First-principles data

ordered CdSe₀.₇₅Te₀.₂₅ (R3̄m, No. 166) by PET-MAD-S 1.6 (machine-learned potential) -> volume 24.2 Å³/atom
CsKHgF₆ (P3m1, No. 156), lattice parameters set to CsRbHgF₆ values by HSE06 hybrid DFT -> computed electronic band gap 0.00 eV